Computed values

Pt2P3N (P21) by HISS (remark: doubtful: it includes the strain energy of another functional's geometry) => mixing energy relative to PtN2 and PtP2 in the Pa-3 structure 106.2 meV/atom
Pt4P3N5 (R3) by optB86b-vdW (remark: doubtful: it includes the strain energy of another functional's geometry) => mixing energy relative to PtN2 and PtP2 in the Pa-3 structure 6.594 meV/atom
PtPN (P213) by DFT (r2SCAN) => mixing energy relative to PtN2 and PtP2 in the Pa-3 structure -145.7 meV/atom